Calculations on Zn2TiO4 (P4122) with B3LYP yield an electronic permittivity of 4.42, a lowest optical vibration at Γ of 80 cm⁻¹ and a highest vibration at Γ, with the longitudinal shift of 722 cm⁻¹.